Computed values

Task: estimate the LC-ωPBE-D3(BJ)/SMD//B3LYP-D4 result for the oxidation of the Si-Ge bond in the SiGe cluster model SiF3-GeH3 by aqueous peracetic acid (with 3 extra water molecules treated explicitly, 1 mol L⁻¹ etchant, oxidation via a multistep mechanism) (remark: this method missed its lab check; ωB97M-V's barriers for Ge and SiGe are far above those from measured etch rates).
Answer: Δ‡G at 25 °C (greatest increase from the reactants or any preceding local minimum) 65.7 kJ mol⁻¹ and log10 of the reaction rate per bond in 1/s from the Eyring equation at 25 °C with 1 M etchant 1.3

Q: What does r²SCAN-D4//ωB97X-D3(BJ) give for the TaCl3 + H⁻ channel of DEA to gaseous TaHCl3 (remark: not checked against measurements; a ground state's spin is unsure)?
A: The 0 K thermochemical limit for the reaction is 2.13 eV.